optB88-vdW predicts that In3Te4 in R-3m has a depth of a free layer's highest filled level below the vacuum's of 5.27 eV, a step in the vacuum level across a free layer of 0.00 eV, a calculated excess of a free layer's band gap over the crystal's of 0.00 eV, a net moment of a free layer of 0 μB per nm² and an exfoliation energy of 22.0 meV/Å².